Relaxed structures from a DFT study of the gas-phase ligand exchange ReCl5 + AlH(CH3)2 → ReHCl4 + Al(CH3)2Cl

They can include metastable forms and fragments. Learned potentials proposed many of the starting structures.

The products' complex (1 Al, 2 C, 5 Cl, 7 H and 1 Re atoms, triplet), relaxed in ωB97X-D3(BJ):
16
pbc="F F F"
Re 1.052 -0.255 -2.253
Cl 1.339 1.211 -0.276
Cl -0.618 -1.47 -0.885
Cl 2.498 -1.564 -1.116
Cl 0.359 -1.365 -4.051
Cl 2.225 1.185 -3.477
Al -0.338 0.063 0.817
C 0.465 -0.863 2.316
H -0.243 -1.571 2.779
H 0.784 -0.157 3.103
H 1.353 -1.436 2.002
C -1.904 1.207 0.782
H -2.804 0.667 1.122
H -1.777 2.082 1.444
H -2.111 1.588 -0.232
H -0.279 0.678 -2.077

An intermediate (1 Al, 2 C, 5 Cl, 7 H and 1 Re atoms, triplet), relaxed in ωB97X-D3(BJ):
16
pbc="F F F"
Re -1.158 -0.894 -1.649
Cl -1.845 0.97 -0.183
Cl -1.699 -2.287 0.035
Cl 0.095 0.593 -2.785
Cl -0.322 -2.599 -2.859
Cl -3.111 -0.758 -2.755
Al 0.22 0.461 0.61
C 1.544 1.775 0.08
H 2.389 1.299 -0.444
H 1.955 2.284 0.969
H 1.132 2.542 -0.594
C 0.131 -0.49 2.298
H 0.681 -1.445 2.246
H 0.595 0.11 3.1
H -0.902 -0.723 2.598
H 0.296 -0.837 -0.668
